DFT results

rev-vdW-DF2 run on monoclinic WMoReS₆ (space group Cm), isolated sheet, thickness of 2 layers finished: density of states N(E) averaged over approximately E_F ± 0.2 eV = 0.499 states/eV per atom
PBE+rVV10L run on Li2AuGa (space group F-43m) finished: density of states N(E) averaged over approximately E_F ± 0.2 eV = 0.296 states/eV per atom, average v_F = 10.37 10⁵ m/s
PBEsol run on Ta3Ge2Si4 (space group C222), (001) surface, 13.2 Å film finished: density of states N(E) averaged over approximately E_F ± 0.2 eV = 0.607 states/eV per atom
PBE run on CaF2-type NiSi₂ (110), film thickness 13.5 Å finished: density of states N(E) averaged over approximately E_F ± 0.2 eV = 0.309 states/eV per atom